When MgTiRhGa [F-43m] is calculated with DFT-LDA, the ΔHf is -0.6 eV/atom.
When Cu3PSe4 [P-43m] is calculated with SevenNet-l3i5 (machine-learned potential), the ΔHf is -0.1 eV/atom.
We ran PET-MAD-S 1.6 (machine-learned potential) on ZrSn2Se6 [R-3] (remark: doubtful: it includes the strain energy of another functional's geometry) and found that its ΔHf is -0.8 eV/atom.
When Hf2TaTi3N6 [R32] is calculated with r2SCAN+SOC, the ΔHf is -1.7 eV/atom.
When AuGeTaO5 [C2/c] is calculated with r2SCAN meta-GGA, the ΔHf is -1.8 eV/atom.
We ran r2SCAN+rVV10 on Ta2Ni3Rh [R-3m] and found that its ΔHf is -0.3 eV/atom.
When CaAgP [F-43m] is calculated with PET-OMat-S (machine-learned potential), the ΔHf is -0.5 eV/atom.
We ran DFT (PBEsol) on CsBe4P2As [P4/mmm] and found that its ΔHf is -0.3 eV/atom.
When ordered Ga0.25Sc0.25In0.5N [Cmmm] is calculated with MACE-MPA-0 (machine-learned potential), the ΔHf is -0.3 eV/atom.
We ran r2SCAN-L on Zr2NiAu [P4mm] (remark: doubtful: it includes the strain energy of another functional's geometry) and found that its ΔHf is -0.4 eV/atom.
When Mg2SeTe [P3m1] is calculated with r2SCAN+D3(BJ), the ΔHf is -1.2 eV/atom.
We ran r2SCAN meta-GGA on TiAuZnGa [Pmmm] and found that its ΔHf is -0.4 eV/atom.
When ZrGe3Si2N8 [R-3m] is calculated with MS0, the ΔHf is -0.4 eV/atom.
We ran PET-OMAD-S (machine-learned potential) on AgHg2GaSe2S2 [Fmm2] and found that its ΔHf is -0.3 eV/atom.
We ran r2SCAN+rVV10 on ordered Cs0.5Rb0.5H2N [Pm] and found that its ΔHf is -0.4 eV/atom.
When Ag5Au [Pmmm] is calculated with r2SCAN+SOC (remark: doubtful: it includes the strain energy of another functional's geometry), the ΔHf is 0.0 eV/atom.
When CuAt [F-43m] is calculated with HSE06 hybrid DFT, the ΔHf is -0.5 eV/atom.
We ran DFT (PBEsol) on HfTaRh6 [P4/mmm] and found that its ΔHf is -0.7 eV/atom.
We ran r2SCAN meta-GGA on Mg3Hf4Zr2 [P-1] and found that its ΔHf is 0.0 eV/atom.
When ordered Cd0.5Hg0.5C2N2Se2 [I-4] is calculated with DFT (PBEsol), the ΔHf is 0.3 eV/atom.
When ZrAlSb2 [Amm2] is calculated with DFT (PBEsol), the ΔHf is -0.5 eV/atom.
We ran SG4 on V2CGe [R3m] and found that its ΔHf is -0.6 eV/atom.
We ran DFT (PBEsol) on SrMgCu2Zn2 [P-3m1] and found that its ΔHf is -0.1 eV/atom.
When CsYSSe [R3m] is calculated with MS-B86bl, the ΔHf is -1.8 eV/atom.
When CaSrSeTe [R3m] is calculated with PBEsol+D3, the ΔHf is -1.9 eV/atom.
When SnPtS2Te2 [P3m1] is calculated with rev-vdW-DF2, the ΔHf is -0.4 eV/atom.
We ran TPSS on PtSiGe [Pmn2_1] and found that its ΔHf is -0.4 eV/atom.
We ran DFT-LDA on NbTe [P6_3/mmc] and found that its ΔHf is -0.2 eV/atom.
We ran SevenNet-0 (machine-learned potential) on TaVW2 [P2/m] and found that its ΔHf is -0.2 eV/atom.
When chalcopyrite InGaP2 [I-42d] is calculated with DFT (PBEsol), the ΔHf is -0.3 eV/atom.
We ran DFT-LDA on Pt2Ge3SeTe4 [Imm2] (remark: doubtful: it includes the strain energy of another functional's geometry) and found that its ΔHf is -0.1 eV/atom.
When Sc9HfZr2 [Immm] is calculated with optB88-vdW (remark: doubtful: it includes the strain energy of another functional's geometry), the ΔHf is 0.0 eV/atom.